H4MgCdO4 (space group P1) | r2SCAN+D3(BJ)-ATM | static dielectric constant: 7